DFT results

Crystal; Symmetry; Case; Method; Remark; CQ(⁹¹Zr) [MHz]
monoclinic ZrO2; P21/c; Nb on Zr's site next to Sr on Zr's site, charge -2, spin 1/2, about C1 symmetry, nucleus: Zr with 7 O at 1.99 to 2.31 Å, 3.92 Å from the atom with the most spin; PBEsol on HSE06 geometries; not checked against measurements; -35.1